First-principles data

Within r²SCAN+D3(BJ), monoclinic C5H5ClIAs in No. 11 (at 3 GPa) (remark: doubtful) is found to have an electron effective mass of 1.34 m_e.